First-principles data

[r²SCAN] monoclinic N5 Nb2 Sr1 Ti1 (space group P2_1/m, monoclinic): calculated band gap = 0.00 eV
[r²SCAN] trigonal Al1 Mg1 N4 Nb1 W1 (space group P3m1, trigonal): calculated band gap = 0.35 eV
[r²SCAN] monoclinic Au1 Ga3 O6 (space group P2/m, monoclinic): calculated band gap = 1.27 eV
[HSE] monoclinic B2 Co2 Mg1 Ni7 O14 (space group P2/m, monoclinic): calculated band gap = 0.00 eV